{"compound": "KBeVO4", "space_group": "P-3m1", "method": "r2SCAN+rVV10", "E_form [eV/atom]": -2.7}
{"compound": "Co9H", "space_group": "Immm", "method": "DFT-r2SCAN", "ρ [g/cc]": 8.83, "atomisation energy per atom [eV/atom]": 4.45, "N(EF) [per eV per atom]": 0.61}
{"compound": "SiOBr2", "space_group": "I-4", "method": "DFT-r2SCAN", "E_form [eV/atom]": -1.7}
{"compound": "Pb2MnNbO6", "space_group": "P1", "method": "r2SCAN+rVV10", "energy relative to competing phases [meV atom⁻¹]": 21}